DFT results

| compound | case | functional | remark | activation free energy at 25 °C (largest rise from the reactants or any earlier minimum, on or off the pathway) [kJ/mol] | lg(k/s⁻¹) per bond from Eyring theory at 25 °C and c(preassociated etchant) = 1 mol/L |
|---|---|---|---|---|---|
| the aqueous cleavage of the Si-N bond of SiF3-N(SiH3)2 (a cluster model of silicon nitride) by HF with acetic acid | 3 further explicit waters, etchant at 1 mol/L, its parts already together, associative path | ωB97M-V/SMD//B3LYP-D4 | this method missed its lab check; ωB97M-V's Si-N barriers are far below those from measured etch rates | 32.7 | 7.1 |